Computed values

According to CCSD(T)//ωB97X-D3(BJ), the gas-phase ion-pair formation e⁻ + SnMe → Sn⁺ + CH3⁻ + e⁻ (remark: not checked against measurements) has a 0 K thermochemical limit for the reaction of 9.30 eV.
At the LAK level, hexagonal ScRuGe (P-62m) (r2SCAN structure) shows a Sharvin conductance per unit area through the (0001) plane of 0.476 ×10¹⁵ S/m², a Sharvin conductance per unit area through the (10-10) plane of 0.0578 ×10¹⁵ S/m², a Sharvin conductance per unit area through the (11-20) plane of 0.0583 ×10¹⁵ S/m² and a Sharvin conductance per unit area through the (10-11) plane of 0.413 ×10¹⁵ S/m².
According to CCSD(T)//ωB97X-D3(BJ), gaseous GaMe2I (name: iododimethylgallium) (remark: not checked against measurements) has an adiabatic ionization energy of 8.78 eV and an adiabatic electron affinity (AEA) of 0.67 eV.
At the HSE06 on r2SCAN geometries level, an In atom (bonded to 6 O at 2.05 to 2.34 Å) in amorphous InGaZnO4 of low density (5.24 g/cm³) (defect-free, quenched sample 5) (remark: such values missed their lab check, which had only other elements; a learned potential made the glass) shows a ¹¹⁵In nuclear quadrupole coupling constant (C_Q) of -302 MHz.